Computed values

Calculations on Sr$_2$Ga$_3$Al$_4$Sn (P-4m2) with r²SCAN yield a worst-axis resistivity scaling figure of merit ρ$_0$ × λ of 107 ×10⁻¹⁶ Ω m².
Calculations on Sr$_3$Fe$_2$NbO$_9$ (P-3m1) with r2SCAN+U yield a worst-axis resistivity scaling figure of merit ρ$_0$ × λ of 131 ×10⁻¹⁶ Ω m² and a charge-current spin polarization P$_j$ of 100 %.
With r²SCAN, we obtain for Sc$_2$NbZn$_6$ (P6/mmm) a worst-axis resistivity scaling figure of merit ρ$_0$ × λ of 22.2 ×10⁻¹⁶ Ω m².
Calculations on Ni$_5$PdGa$_2$ (Pbam) with r²SCAN yield a worst-axis resistivity scaling figure of merit ρ$_0$ × λ of 15.0 ×10⁻¹⁶ Ω m² and a charge-current spin polarization P$_j$ of 14 %.
With r²SCAN, we obtain for AgCuOTe (P4/nmm) a worst-axis resistivity scaling figure of merit ρ$_0$ × λ of 97.6 ×10⁻¹⁶ Ω m².
With r²SCAN, we obtain for BaYAg$_2$ (P4/mmm) a worst-axis resistivity scaling figure of merit ρ$_0$ × λ of 13.3 ×10⁻¹⁶ Ω m².
With r²SCAN, we obtain for SrCaGa (Pnma) a worst-axis resistivity scaling figure of merit ρ$_0$ × λ of 66.4 ×10⁻¹⁶ Ω m² and a charge-current spin polarization P$_j$ of -78 %.
With r²SCAN, we obtain for Ta$_2$Nb$_2$Rh (I4/mmm) a worst-axis resistivity scaling figure of merit ρ$_0$ × λ of 19.9 ×10⁻¹⁶ Ω m².
Calculations on Sc$_3$OsC$_4$ (Immm) with r²SCAN yield a worst-axis resistivity scaling figure of merit ρ$_0$ × λ of 56.5 ×10⁻¹⁶ Ω m².
With r²SCAN, we obtain for Pd$_{12}$In$_3$Sb (P4/mmm) a worst-axis resistivity scaling figure of merit ρ$_0$ × λ of 19.6 ×10⁻¹⁶ Ω m².
Calculations on beta1-NiZn (P4/mmm) with r²SCAN yield a worst-axis resistivity scaling figure of merit ρ$_0$ × λ of 12.8 ×10⁻¹⁶ Ω m².
With r²SCAN, we obtain for LaPd4Pt2 (I4/mmm) a worst-axis resistivity scaling figure of merit ρ$_0$ × λ of 13.5 ×10⁻¹⁶ Ω m².
Calculations on Ba5Sr4Ca3 (P-1) with r²SCAN yield a worst-axis resistivity scaling figure of merit ρ$_0$ × λ of 80.8 ×10⁻¹⁶ Ω m² and a charge-current spin polarization P$_j$ of 8 %.
With r²SCAN, we obtain for Li2AuCd2 (C2/m) a worst-axis resistivity scaling figure of merit ρ$_0$ × λ of 14.5 ×10⁻¹⁶ Ω m².
With r²SCAN, we obtain for ScHf (Pmmn) a worst-axis resistivity scaling figure of merit ρ$_0$ × λ of 16.8 ×10⁻¹⁶ Ω m².
Calculations on YNiZn (P-62m) with r²SCAN yield a worst-axis resistivity scaling figure of merit ρ$_0$ × λ of 19.3 ×10⁻¹⁶ Ω m².
With r2SCAN+rVV10, we obtain for ScGeTe$_3$ (P2$_1$/m) a worst-axis resistivity scaling figure of merit ρ$_0$ × λ of 69.0 ×10⁻¹⁶ Ω m².
Calculations on CaMgNi$_2$Ge$_2$ (P-3m1) with r²SCAN yield a worst-axis resistivity scaling figure of merit ρ$_0$ × λ of 41.6 ×10⁻¹⁶ Ω m².
With r²SCAN, we obtain for Cu$_2$Zn$_3$Al (Fddd) a worst-axis resistivity scaling figure of merit ρ$_0$ × λ of 11.0 ×10⁻¹⁶ Ω m².
Calculations on La$_4$Ag$_3$Au (Pm) with r²SCAN yield a worst-axis resistivity scaling figure of merit ρ$_0$ × λ of 32.7 ×10⁻¹⁶ Ω m².
Calculations on Cr$_3$Mn$_2$Ga$_2$ (R-3m) with r²SCAN yield a worst-axis resistivity scaling figure of merit ρ$_0$ × λ of 37.7 ×10⁻¹⁶ Ω m².
Calculations on SrNi$_2$Zn (R3m) with r²SCAN yield a worst-axis resistivity scaling figure of merit ρ$_0$ × λ of 36.0 ×10⁻¹⁶ Ω m².
Calculations on PbHgO (P4/nmm) with r2SCAN+rVV10 yield a worst-axis resistivity scaling figure of merit ρ$_0$ × λ of 436 ×10⁻¹⁶ Ω m².
Calculations on ScFe$_2$Pd$_9$ (P4/mmm) with r²SCAN yield a worst-axis resistivity scaling figure of merit ρ$_0$ × λ of 20.6 ×10⁻¹⁶ Ω m² and a charge-current spin polarization P$_j$ of 35 %.